We ran HSE06 on the point defect As(Al) in ordered AlSb₀.₇₅As₀.₂₅ [P-43m, No. 215] and found that its transition level above valence band (+2/+1) is 0.27 eV, its transition level below conduction band (+2/+1) is 1.16 eV, its transition level above valence band (+1/0) is 0.68 eV and its transition level below conduction band (+1/0) is 0.75 eV.
When interstitial Cl in LiCl·H2O [Cmcm] is calculated with r2SCAN with HSE06 band edges, the zero phonon line (electron capture at charge 0) is 3.92 eV, the relaxation energy (electron capture at charge 0) is 1.37 eV, the emission peak if radiative (electron capture at charge 0) is 2.55 eV and the emission width at 300 K (electron capture at charge 0) is 0.87 eV.
We ran r2SCAN+rVV10 on a (010) slab of Sc₂TeS₂ [Immm, No. 71] (top layer Sc₂TeS₂, then Sc₂TeS₂) and found that its tensile surface stress averaged over directions is 0.9 N/m.
We ran r2SCAN with HSE06 band edges on Cu on Zn's site in Cu2ZnSnS4 [I-4] and found that its transition level above valence band (0/-1) is 0.17 eV and its transition level below conduction band (0/-1) is 1.14 eV.
We ran r²SCAN on a self-trapped hole in In2TeO6 [P321] and found that its trapping energy is 0.70 eV, its level above valence band is 1.84 eV, its distortion energy is 1.14 eV and its hopping barrier is 0.25 eV.
We ran HSE06 on the point defect O(Se) in Bi₂Sr₂O₂Se₃ [C2/m, No. 12] (Wyckoff 4i, at 0.37 0 0.29 in direct coordinates) (remark: further charges may be stable) and found that its transition level above valence band (+2/0) is 0.16 eV, its transition level below conduction band (+2/0) is 1.53 eV, its transition level above valence band (0/-2) is 1.33 eV and its transition level below conduction band (0/-2) is 0.36 eV.
When a (010) slab of dicalcium ruthenate [P2₁/c, No. 14] (top layer O, then O and Ca₂Ru) is calculated with r²SCAN, the surface energy is 1.13 J/m².
We ran r2SCAN+rVV10 on RhTaTe₄ [Pmn2₁, No. 31] and found that its exfoliation energy is 23.3 meV/Å², its exfoliation energy is 93 meV/atom, its layer work function is 4.63 eV, its layer thickness between outermost nuclei is 3.97 Å and its layer spacing in the crystal is 6.66 Å.
We ran r²SCAN on the (011) surface of CaYCuSe3 [Cmcm] (ending in Cu over Se, from the bulk band edges) and found that its ionization potential is 5.71 eV.
We ran HSE06 on the point defect Hᵢ in monazite-type lanthanum vanadate and found that its transition level above valence band (+1/0) is 3.48 eV and its transition level below conduction band (+1/0) is 1.67 eV.
When the point defect N(Te) in ordered Mg₀.₅Zn₀.₅Te [I-42d, No. 122] (in the growth limit that most favours this defect) is calculated with r2SCAN+rVV10 with HSE06 band edges, the formation energy with Fermi level in mid gap is 1.47 eV.
We ran r²SCAN on a (101) slab of Pd₂UGe₂ [I4/mmm, No. 139] (top layer U, then Pd) and found that its work function is 2.66 eV.
We ran r2SCAN with HSE06 band edges on the point defect Te(O) in AgLaOTe [P4/nmm, No. 129] (in the growth limit that most favours this defect) (remark: further charges may be stable) and found that its formation energy with Fermi level in mid gap is 4.01 eV.
When the point defect C(O) in silicon oxide phosphate [R-3, No. 148] (18f position, fractional coordinates 0.08, 0.87, 0.14, synthesis conditions most favouring the defect) is calculated with r2SCAN with HSE06 band edges, the formation energy with Fermi level at valence band top (charge +2) is -0.56 eV, the formation energy with Fermi level at valence band top (charge +1) is 2.36 eV, the formation energy with Fermi level at valence band top (charge 0) is 4.66 eV, the formation energy with Fermi level at valence band top (charge -1) is 9.28 eV and the formation energy with Fermi level at valence band top (charge -2) is 13.91 eV.
When In on Ga's site next to S on O's site in beta-Ga2O3 [C2/m] is calculated with r²SCAN, the lowest energy found relative to the nearest pair (charge 0, 3.53 Å apart) is -0.20 eV, the lowest energy found relative to the nearest pair (charge 0, 3.65 Å apart) is -0.26 eV and the lowest energy found relative to the nearest pair (charge 0, 4.4 Å apart) is 0.00 eV.
When the point defect Tm(W) in 2H-tungsten disulfide [P6₃/mmc, No. 194] (in the growth limit that most favours this defect) is calculated with r2SCAN+rVV10 with HSE06 band edges (remark: further charges may be stable), the formation energy with Fermi level at valence band top (charge +1) is 4.28 eV, the formation energy with Fermi level at valence band top (charge 0) is 3.61 eV and the formation energy with Fermi level at valence band top (charge -1) is 3.73 eV.